Simulation summary

[Bi(C$_{3}$H$_{4}$N$_{2}$)(OH)(H$_{2}$O)$_{5}$]²⁺ dissolved in water, distorted pentagonal bipyramidal, singlet, ligand bound by 1 ring N, protonated at ring N; ligand, in any protonation state: imidazole by B3LYP-D4/C-PCM with no outer waters → O-H bond length of the most positive H 0.972 Å, zero-point energy 537.6 kJ/mol, coordination number of Bi 7
aqueous [In(C9H6NO)(H2O)4]²⁺, octahedral, singlet, ligand bound by 1 phenolic O and 1 ring N; ligand, in any protonation state: 8-hydroxyquinolinate by B3LYP-D4/C-PCM with no outer waters (remark: a structure keeps a stray imaginary mode) → O-H bond length of the most positive H 0.974 Å, zero-point energy 601.7 kJ/mol, coordination number of In 6
[HfF(OH)$_{3}$(H$_{2}$O)$_{2}$] in water, distorted octahedral, S = 0 by B3LYP-D4/C-PCM with no outer waters → O-H bond length of the most positive H 0.971 Å, zero-point energy 224.1 kJ/mol, coordination number of Hf 6
[Hf(C$_{6}$H$_{5}$O$_{2}$)(OH)(H$_{2}$O)$_{5}$]²⁺ dissolved in water, dodecahedral, singlet, ligand bound by 1 phenolic O and 1 phenolic OH, protonated at coordinated phenolic O; ligand, in any protonation state: catecholate by B3LYP-D4/C-PCM with no outer waters → O-H bond length of the most positive H 0.972 Å, zero-point energy 619.3 kJ/mol, coordination number of Hf 8
[Ce(H$_{3}$SiO$_{4}$)(OH)(H$_{2}$O)$_{6}$]+ in water, square antiprismatic, doublet, ligand bound by 1 O, protonated at O ×3; ligand, in any protonation state: silicate by B3LYP-D4/C-PCM with no outer waters → O-H bond length of the most positive H 0.970 Å, zero-point energy 527.7 kJ/mol, coordination number of Ce 8
aqueous [Ru(C6H5O)(H2O)5]²⁺, octahedral, doublet, ligand bound by 1 phenolic O; ligand, in any protonation state: phenolate by B3LYP-D4/C-PCM with no outer waters → O-H bond length of the most positive H 0.974 Å, zero-point energy 584.7 kJ/mol, coordination number of Ru 6
[P(OH)$_{4}$]+ in water, tetrahedral geometry, singlet state by B3LYP-D4/C-PCM with no outer waters → O-H bond length of the most positive H 0.978 Å, zero-point energy 154.0 kJ/mol, harmonic wavenumber of the symmetric stretch of the bonds to P 869 cm-1, coordination number of P 4
aqueous [RuF(OH)5]²⁻, octahedral, triplet by B3LYP-D4/C-PCM with no outer waters (remark: a species may have a lower form) → O-H bond length of the most positive H 0.970 Å, zero-point energy 176.4 kJ/mol, coordination number of Ru 6
[Zn(C$_{2}$O$_{4}$)(H$_{2}$O)$_{4}$] in water, octahedral, singlet, ligand bound by 2 carboxyl O; ligand, in any protonation state: oxalate by B3LYP-D4/C-PCM with no outer waters → O-H bond length of the most positive H 0.971 Å, zero-point energy 323.4 kJ/mol, coordination number of Zn 6
C$_{3}$H$_{8}$NO$_{3}$ monocation in an aqueous medium, singlet, protonated at alcohol O, amine N and carboxyl O; ligand, in any protonation state: L-serinate by B3LYP-D4/C-PCM with no outer waters → O-H bond length of the most positive H 0.977 Å, zero-point energy 332.5 kJ/mol
aqueous [PtCl4(H2O)2], octahedral, singlet by B3LYP-D4/C-PCM with no outer waters → O-H bond length of the most positive H 0.977 Å, zero-point energy 147.1 kJ/mol, coordination number of Pt 6
CH$_{4}$O$_{3}$S in an aqueous medium, singlet, protonated at sulfuryl O; ligand, in any protonation state: methanesulfonate by B3LYP-D4/C-PCM with no outer waters → O-H bond length of the most positive H 0.979 Å, zero-point energy 161.1 kJ/mol
aqueous [Co(C3H4N2)2(H2O)4]²⁺, octahedral, quartet, ligand bound by 2 ring N, protonated at ring N ×2; ligand, in any protonation state: imidazole by B3LYP-D4/C-PCM with no outer waters → O-H bond length of the most positive H 0.971 Å, zero-point energy 639.4 kJ/mol, coordination number of Co 6
neutral complex [CeCl2(OH)(H2O)5] in water, dodecahedral, doublet by B3LYP-D4/C-PCM with no outer waters → O-H bond length of the most positive H 0.971 Å, zero-point energy 342.3 kJ/mol, coordination number of Ce 8
[Pd(NH$_{2}$OH)(OH)(H$_{2}$O)$_{2}$]+ in water, square planar, singlet, ligand bound by 1 amine N, protonated at O on N; ligand, in any protonation state: hydroxylamine by B3LYP-D4/C-PCM with no outer waters → O-H bond length of the most positive H 0.974 Å, zero-point energy 281.7 kJ/mol, coordination number of Pd 4
[In(CH$_{3}$S)(H$_{2}$O)$_{5}$]²⁺ dissolved in water, distorted octahedral, singlet, ligand bound by 1 thiol S; ligand, in any protonation state: methanethiolate by B3LYP-D4/C-PCM with no outer waters → O-H bond length of the most positive H 0.973 Å, zero-point energy 425.3 kJ/mol, coordination number of In 6
aqueous [Ta(C2H4NO2)(OH)4], distorted octahedral, singlet, ligand bound by 1 O on N and 1 carbonyl O, protonated at amide N; ligand, in any protonation state: acetohydroxamate by B3LYP-D4/C-PCM with no outer waters → O-H bond length of the most positive H 0.969 Å, zero-point energy 311.6 kJ/mol, coordination number of Ta 6
[CrO$_{2}$F(OH)] in water, tetrahedral geometry, singlet state by B3LYP-D4/C-PCM with no outer waters → O-H bond length of the most positive H 0.980 Å, zero-point energy 59.3 kJ/mol, coordination number of Cr 4
[AlF$_{2}$(OH)(H$_{2}$O)$_{3}$] in water, singlet state, octahedral geometry by B3LYP-D4/C-PCM with no outer waters → O-H bond length of the most positive H 0.971 Å, zero-point energy 243.0 kJ/mol, coordination number of Al 6
[Mg(HO$_{2}$)(OH)(H$_{2}$O)$_{3}$] in water, trigonal bipyramidal, singlet, ligand bound by 1 O, protonated at O; ligand, in any protonation state: peroxide by B3LYP-D4/C-PCM with no outer waters → O-H bond length of the most positive H 0.970 Å, zero-point energy 266.0 kJ/mol, coordination number of Mg 5
aqueous [VO(OH)3(H2O)]⁻, distorted trigonal bipyramidal, doublet by B3LYP-D4/C-PCM with no outer waters → O-H bond length of the most positive H 0.971 Å, zero-point energy 174.5 kJ/mol, coordination number of V 5
[Fe(C$_{3}$H$_{4}$N$_{2}$)(H$_{2}$O)$_{5}$]3+ cation in aqueous media, octahedral, sextet, ligand bound by 1 ring N, protonated at ring N; ligand, in any protonation state: pyrazole by B3LYP-D4/C-PCM with no outer waters → O-H bond length of the most positive H 0.974 Å, zero-point energy 517.6 kJ/mol, coordination number of Fe 6
[Ni(OH)$_{2}$(H$_{2}$O)$_{4}$] in water, triplet state, octahedral geometry by B3LYP-D4/C-PCM with no outer waters → O-H bond length of the most positive H 0.971 Å, zero-point energy 319.6 kJ/mol, coordination number of Ni 6
[Ce(HPO$_{4}$)(H$_{2}$O)$_{8}$]+ in water, tricapped trigonal prismatic, doublet, ligand bound by 1 phosphoryl O, protonated at phosphoryl O; ligand, in any protonation state: phosphate by B3LYP-D4/C-PCM with no outer waters → O-H bond length of the most positive H 0.970 Å, zero-point energy 577.2 kJ/mol, coordination number of Ce 9